Calculated properties

* reduced-density amorphous InGaZnO4 (ρ = 5.53 g cm⁻³), O atom (bonded to 1 In, 1 Ga and 2 Zn at 1.84 to 2.15 Å), defect-free, quenched sample 3: HSE06 on r²SCAN geometries (remark: such values missed their lab check; a learned potential made the glass; the sign means little, as η is near 1) ¹⁷O quadrupole coupling C_Q (eQV_zz/h) 2.75 MHz